First-principles data

r2SCAN meta-GGA predicts that a defect pair of a Cd dopant on an In site and a missing P atom in ZB indium(III) phosphide (charge 0) (remark: such values missed their lab check, which had only other elements; one k-point can split like atoms by about 0.3 eV) has a P 2p ΔBE (initial state, defective minus perfect crystal, 2-atom average at 4.4 Å from the defect center) of 0.21 eV, an In 3d ΔBE (initial state, defective minus perfect crystal, 3-atom average at 5.1 Å from the defect center) of -0.06 eV, a P 2p ΔBE (initial state, defective minus perfect crystal, 2-atom average at 5.4 Å from the defect center) of -0.04 eV and an initial-state P 2p core-level binding energy shift relative to the pristine crystal for an atom 5.5 Å from the defect center of 0.22 eV.